When the reaction AlCpCl* → AlCl* + (Cp)* on Al/Cu-terminated θ-CuAl2(101) is calculated with harmonic transition-state theory on RPBE//rev-vdW-DF2, the log10(k$_f$/s⁻¹) at 200 °C is 8.4, the log10(k$_f$/s⁻¹) at 300 °C is 9.1, the log10(k$_f$/s⁻¹) at 400 °C is 9.6 and the log₁₀(k_−1/s⁻¹), reverse step, per site with θ = 1 for each reacting adsorbate, T = 300 °C is 10.3. When the recoil ejection of H from the surface of clean Si(100)-p(2×2) (buckled dimers) + 0.8 HBr/nm² (kick along the outward normal to the H atom, which has 1 H-Si bond to the surface and lies 0.63 Å below the highest atom, 1.18 nm² cell at 0 K, one trajectory after a recoil of 3.687 eV) is calculated with r2SCAN molecular dynamics, the potential energy change ΔV at 2.14 fs along the trajectory is 1.10 eV, the potential energy change ΔV at 4.96 fs along the trajectory is 2.49 eV, the potential energy change ΔV at 9.22 fs along the trajectory is 3.11 eV and the potential energy change ΔV at 15.28 fs along the trajectory is 3.36 eV. We ran HSE06 on r2SCAN geometries on an O atom (bonded to 3 In; 3.64 Å from the defect) at interstitial H (charge +1; as a hydroxyl; nearest metals In at 2.5 Å, In at 2.7 Å, In at 2.9 Å, In at 3.2 Å and In at 3.3 Å) in amorphous ternary oxide containing indium and gallium in a mole ratio of 3 to 1 (remark: such values missed their lab check; a learned potential made the glass) and found that its ¹⁷O quadrupole coupling constant (C_Q) is 5.31 MHz. When the reaction Rh(CH2CHCHCH2)(Cp)* + H* → Rh(CH2CHCHCH2)* + CpH* on Rh(100) is calculated with rev-vdW-DF2 (remark: this method missed its lab check; an adsorbate's ring lies on the surface, and has nearly left its metal; the saddle is only one stage's, and another may be higher; DFT didn't follow the whole path), the transition-state energy relative to the separately adsorbed reactants is 0.94 eV. When an N atom (bonded to H and 2 C, and to Zr of the surface) of intact adsorbed HNMe2 on pristine monoclinic ZrO$_2$($\bar{1}$11) (coverage 0.75 per nm²) is calculated with r2SCAN+rVV10, the r(N-H) is 1.02 Å, the r(N-C) is 1.47 Å, the adsorbate–substrate bond distance d(N–Zr) is 2.40 Å and the height along the surface normal, measured from the adsorbate-free slab's topmost heavy atom is 1.2 Å. We ran optB88-vdW//rev-vdW-DF2 on dmap release from surface-bound Al(C$_2$H$_5$)$_2$(dmap) on Al-terminated Ni$_2$Al$_3$(10$\bar{1}$1), with both fragments remaining adsorbed (dmap: 1-dimethylamino-2-propoxide) (remark: the same calculation in rev-vdW-DF2 missed its lab check) and found that its intrinsic activation energy of the surface step, from the adsorbed reactant is 0.53 eV and its transition-state level on the energy profile, with the gas-phase reactant as zero is -1.54 eV. When an O atom (bonded to 1 O at 1.44 Å, 2 Hf at 2.25 to 2.37 Å and 1 La at 2.47 Å; bonded to the added La; 2.4 Å into the amorphous HfO2 from the interface) at an O vacancy with 2 La in place of 2 Hf beside it (charge +2; 1.5 Å into the amorphous HfO2 from the interface) in a stack of amorphous HfO$_2$ film on amorphous In$_2$O$_3$ is calculated with r2SCAN ΔSCF on HSE06 geometries (remark: atoms' shifts narrowly missed their lab check; one small model of the interface; includes a wider rearrangement of the stack), the O 1s core-level shift relative to the same atom in the defect-free structure is 3.00 eV. When Sc replacing Si complexed with Cl replacing C in 4H-SiC (in its lowest form at each charge) is calculated with DFT (r2SCAN) (remark: not checked against measurements), the (2+/1+) charge transition level above the VBM is 1.70 eV, the dε(+2/+1)/dP, referenced to the VBM is 7 meV/GPa and the pressure coefficient of the (+2/+1) transition level relative to the conduction band, as depth below the CBM is -5 meV/GPa.